ScGeSbTe4 (I-4m2), +0.75% biaxial strain in the (001) plane / DFT-PBE (remark: doubtful) / strain energy: 1.341 meV/atom
Li2CoGeO4 (P2/m), +1% uniaxial strain along [010] / PET-OMat-S (machine-learned potential) / strain energy: 0.676 meV/atom / uniaxial stress (+ tensile, − compressive): 2.338 GPa